Computed values

orthorhombic SrPb₂F₆ (#71) by N12 → electron effective mass 0.81 m_e
SnPbCdO2Cl2 (Cm) by rVV10 → shear modulus (Hill average) 15.48 GPa, Young's modulus (Hill average) 40.64 GPa, highest zone-centre vibration of the computed cell 441.4 cm⁻¹, energy of mixing from Sn2CdO2Cl2 and Pb2CdO2Cl2 in the C2/m structure -3.692 meV/atom, Poisson's ratio (Hill average) 0.313
ferroelectric LN (#161), -0.5% biaxial strain in the (11-20) plane by HSE → calculated band gap 5.13 eV [measured: unstrained LiNbO3 (ferroelectric, R3c): optical gap 3.78 eV (direct, optical absorption)]
Ta2Ti3C2N3 (P3m1) by SevenNet-l3i5 (machine-learned potential) → formation energy -0.96 eV/atom
K3BO3 (P63/m) by MACE-MPA-0+D3(BJ) (machine-learned potential) → lowest optical phonon at the zone centre (negative if imaginary) 58.50 cm⁻¹
tetragonal In₅NSb₄ (#82) by SevenNet-0 (machine-learned potential) → formation energy 0.03 eV/atom
Hf2SnPtSe8 (P2/m) by r²SCAN+D3(BJ) → density of states within about 0.4 eV of the Fermi level 0.223 states/eV per atom
monoclinic Y₂NBr₃ (#12) by r²SCAN → hole mass (harmonic mean over directions) 2.934 m_e, highest zone-centre vibration of the computed cell 588.2 cm⁻¹